[r2SCAN meta-GGA] WNi8 (I4/mmm, tetragonal): elastic constant C33 = 321.1 GPa, elastic constant C44 = 144.9 GPa, Poisson's ratio (Hill average) = 0.323, longitudinal speed of sound in a polycrystal = 5.833 km/s, transverse speed of sound in a polycrystal = 2.980 km/s, elastic Debye temperature = 447.8 K
[r²SCAN+D3(BJ)] COSe (R3m, rhombohedral): elastic constant C33 = 32.40 GPa, elastic constant C44 = 2.75 GPa, Poisson's ratio (Hill average) = 0.244
[HSE06 hybrid DFT] GaB2NSb2 (P3m1, trigonal): elastic constant C33 = 270.0 GPa, elastic constant C44 = 64.46 GPa, Poisson's ratio (Hill average) = 0.211, longitudinal speed of sound in a polycrystal = 5.983 km/s, transverse speed of sound in a polycrystal = 3.621 km/s, elastic Debye temperature = 472.5 K
[HSE06 hybrid DFT] Pt4Cd3Al (I4/mmm, tetragonal): elastic constant C33 = 225.8 GPa, elastic constant C44 = 67.53 GPa, Poisson's ratio (Hill average) = 0.341, longitudinal speed of sound in a polycrystal = 4.074 km/s, transverse speed of sound in a polycrystal = 2.001 km/s, elastic Debye temperature = 263.5 K
[DFT (PBEsol)] ordered Sr0.25Ba0.75Au (P3m1, trigonal): elastic constant C33 = 19.31 GPa, elastic constant C44 = 4.53 GPa, Poisson's ratio (Hill average) = 0.337, longitudinal speed of sound in a polycrystal = 2.150 km/s, transverse speed of sound in a polycrystal = 1.066 km/s, elastic Debye temperature = 105.9 K
[HSE06 hybrid DFT] Nb3Ta2Mo2 (R-3m, rhombohedral): elastic constant C33 = 324.8 GPa, elastic constant C44 = 74.67 GPa, Poisson's ratio (Hill average) = 0.415, longitudinal speed of sound in a polycrystal = 4.777 km/s, transverse speed of sound in a polycrystal = 1.823 km/s, elastic Debye temperature = 239.0 K
[DFT (PBEsol)] Hf3Pt2NiSi3 (P3m1): elastic constant C33 = 292.1 GPa, elastic constant C44 = 72.97 GPa, Poisson's ratio (Hill average) = 0.308, longitudinal speed of sound in a polycrystal = 4.921 km/s, transverse speed of sound in a polycrystal = 2.593 km/s, elastic Debye temperature = 332.8 K
[DFT (PBEsol)] NbAuIn (P63/mmc), on the lattice of NbAuAl: elastic constant C33 = 344.8 GPa, elastic constant C44 = 92.03 GPa, Poisson's ratio (Hill average) = 0.337, longitudinal speed of sound in a polycrystal = 5.325 km/s, transverse speed of sound in a polycrystal = 2.639 km/s, elastic Debye temperature = 347.0 K
[DFT (PBEsol)] IrRuNi4Al6 (I4mm, tetragonal): elastic constant C33 = 249.4 GPa, elastic constant C44 = 132.1 GPa, Poisson's ratio (Hill average) = 0.291, longitudinal speed of sound in a polycrystal = 6.369 km/s, transverse speed of sound in a polycrystal = 3.457 km/s, elastic Debye temperature = 497.1 K
[r2SCAN meta-GGA] Zr2Te (P6_3/mmc, hexagonal): elastic constant C33 = 216.1 GPa, elastic constant C44 = 71.15 GPa, Poisson's ratio (Hill average) = 0.261, longitudinal speed of sound in a polycrystal = 4.921 km/s, transverse speed of sound in a polycrystal = 2.799 km/s, elastic Debye temperature = 318.6 K
[r2SCAN meta-GGA] NbIr3 (P63/mmc): elastic constant C33 = 679.5 GPa, elastic constant C44 = 173.1 GPa, Poisson's ratio (Hill average) = 0.252, longitudinal speed of sound in a polycrystal = 5.684 km/s, transverse speed of sound in a polycrystal = 3.272 km/s, elastic Debye temperature = 440.3 K
[DFT (PBEsol)] W3GaC2 (P6_3/mmc, hexagonal): elastic constant C33 = 378.8 GPa, elastic constant C44 = 128.4 GPa, Poisson's ratio (Hill average) = 0.310, longitudinal speed of sound in a polycrystal = 5.304 km/s, transverse speed of sound in a polycrystal = 2.781 km/s, elastic Debye temperature = 402.0 K